Calculated properties

We ran r2SCAN+rVV10 on the reaction Al* + F* + SiH4(g) → AlH* + SiH3F(g) at a top Al atom (originally bonded to 5 F) on AlF3 in amorphous form (periodic surface cell, 1.39 nm² in area) (remark: not checked against measurements; one site of one small amorphous model) and found that its ΔE of ligand uptake is 0.65 eV.
When the reaction Hf(OiPr)2* + iPrOH(g) → Hf(OiPr)3* + H* (on O) at a top Hf atom (originally bonded to 6 O) on uncovered monoclinic HfO2 (-111) (periodic surface cell, 1.31 nm² in area) is calculated with r2SCAN+rVV10 (remark: not checked against measurements; a state may be metastable; crowded by its periodic images), the ΔE of ligand uptake is -0.57 eV.
We ran HSE06-D3(BJ)//r2SCAN+rVV10 on the reaction Al(acac)* + F* + Hacac(g) → Al(acac)2* + HF(g) at a top Al atom (originally bonded to 3 F and 3 O) on fluorinated α-Al2O3(0001), with 10.2 F per nm² (in a rebuilt form of the surface, 1.37 nm² cell) (remark: not checked against measurements; crowded by its periodic images; the starting site has a lower form; the surface has many rebuilt forms, and lower ones may exist) and found that its ΔE of ligand uptake is -0.64 eV.